Within PBEsol, a nanosheet of Bi3SbTe6 (in-plane εxx = εyy = +1.6%) is found to have a conduction-band effective mass of 0.09 m_e.

β-Sn (space group I41/amd) was studied in PET-MAD-S 1.6 (machine-learned potential), where its lowest optical phonon frequency at Γ (imaginary shown as negative) equals 40.09 1/cm.

Within PBE, ordered Hf0.5Ti0.5Si (space group #26) (-1.5% biaxial strain parallel to (001)) is found to have a lattice constant a of 3.663 Å, a unit-cell edge length b of 5.065 Å, a c of 6.841 Å, a theoretical density of 7.392 g cm⁻³, a nearest-neighbor distance averaged over all atoms of 2.513 Å and a shortest Ti–X distance (X in the first shell) of 2.630 Å.

Within AM05, ordered WS1.25Se0.75 (space group #156) (-3% biaxial strain parallel to (0001)) is found to have a mh* (harmonic average over directions) of 1.212 m_e.

Within PBEsol, a sheet of WSeTe (-1.2% biaxial strain in its plane) is found to have a valence band maximum below the vacuum level of 4.79 eV.

B2 RuSi (-4.5% uniaxial strain parallel to [001]) was studied in PET-MAD-S 1.6 (machine-learned potential), where its cell volume per atom equals 12.1 Å³ per atom.

Within PBE, ordered HgS0.75Te0.25 (space group #8) (at 4 gigapascals) is found to have a lattice constant a of 15.21 Å, a unit-cell edge length b of 4.267 Å, a c of 7.086 Å, a theoretical density of 8.119 g cm⁻³, a nearest-neighbor distance averaged over all atoms of 2.526 Å and an average Hg-site bond length (4 nearest neighbors) of 2.644 Å.

CdMnTe2 (space group #160) (at 1.5 gigapascals) was studied in PBE, where its magnetic moment per atom equals 1.25 Bohr magnetons per atom.